{"compound": "ZnTi3N2", "space_group": "P63/mmc", "system": "(20-21) surface", "method": "r2SCAN", "surface energy [J/m²]": 1.9}
{"compound": "KRh2P2", "space_group": "I4/mmm", "system": "(112) facet", "method": "r2SCAN", "surface energy [J/m²]": 1.0}
{"compound": "LaGa6", "space_group": "C2/m", "system": "(010) facet", "method": "r2SCAN", "surface energy [J/m²]": 0.8}
{"compound": "Ba4Zn4Ge19", "space_group": "R3c", "system": "(01-15) facet", "method": "r2SCAN", "remark": "may be polar", "surface energy [J/m²]": 0.8}
{"compound": "LiPtAl2", "space_group": "Fm-3m", "system": "(331) facet", "method": "r2SCAN", "surface energy [J/m²]": 1.3}
{"compound": "SrLaAlTaO5N", "space_group": "Imm2", "system": "(010) facet", "method": "r2SCAN", "surface energy [J/m²]": 1.5}
{"compound": "Mg3Si4O10(O2)", "space_group": "Cc", "system": "(100) facet", "method": "r²SCAN+rVV10", "remark": "may be polar", "surface energy [J/m²]": 1.7}
{"compound": "TiO(SO4)", "space_group": "Pnma", "system": "(100) surface", "method": "r2SCAN", "surface energy [J/m²]": 0.5}
{"compound": "Pb4Bi5Te5", "space_group": "Imm2", "system": "(121) facet", "method": "r²SCAN+rVV10", "remark": "perhaps lowered by a distortion", "surface energy [J/m²]": 0.4}
{"compound": "Ni3Ta7O20", "space_group": "Cmmm", "system": "(100) facet", "method": "r2SCAN", "surface energy [J/m²]": 0.8}
{"compound": "CoNiZnGa5", "space_group": "Pmn21", "system": "(100) facet, without spin polarization", "method": "r²SCAN+rVV10", "surface energy [J/m²]": 1.5}
{"compound": "Pd4Au3Bi", "space_group": "I4/mmm", "system": "(114) facet", "method": "r²SCAN+rVV10", "surface energy [J/m²]": 1.4}